{"formula": "Al2SeS2", "sg": "I41md", "case": "at 600 K", "xc": "r²SCAN+rVV10", "frequency at 50% cumulative lattice thermal conductivity [cm-1]": 35, "frequency at 90% cumulative lattice thermal conductivity [cm-1]": 206}